First-principles data

monoclinic LiY$_{2}$FeO$_{6}$ [P2$_{1}$/c] by r2SCAN+rVV10 → total magnetic moment per atom 0.00 μB/atom
TiMoTc2 [Fm-3m] by DFT (r2SCAN) → total magnetic moment per atom 0.00 μB/atom
CsKNaBP2 [P4/nmm] by DFT (r2SCAN) → total magnetic moment per atom 0.00 μB/atom
tetragonal Ni$_{13}$Pd$_{4}$Zn$_{2}$In$_{5}$N$_{4}$ [P4/mmm] by DFT (r2SCAN) → total magnetic moment per atom 0.00 μB/atom
GdGe₁₅Te₃₁I [P1] by r2SCAN+rVV10 (remark: the magnetic order is undecided) → total magnetic moment per atom 0.15 μB/atom
tetragonal CsPtAu$_{2}$Ga$_{4}$ [P4/mmm] by r2SCAN+rVV10 → total magnetic moment per atom 0.00 μB/atom
Ba3Sr3Be2O8 [P1] by DFT (r2SCAN) → total magnetic moment per atom 0.00 μB/atom
CoPtGe2 [Pmn21] by DFT (r2SCAN) → total magnetic moment per atom 0.00 μB/atom
orthorhombic LiAlAs$_{4}$ [F222] by r2SCAN+rVV10 → total magnetic moment per atom 0.00 μB/atom
orthorhombic CsK$_{5}$Mg$_{6}$F$_{18}$ [Cmcm] by r2SCAN+rVV10 → total magnetic moment per atom 0.00 μB/atom
orthorhombic Co$_{2}$Pt$_{3}$Ge$_{3}$ [Pbam] by DFT (r2SCAN) → total magnetic moment per atom 0.00 μB/atom
triclinic Ba$_{7}$CuNb$_{16}$O$_{48}$ [P1] by r2SCANh (remark: the magnetic order is undecided) → total magnetic moment per atom 0.01 μB/atom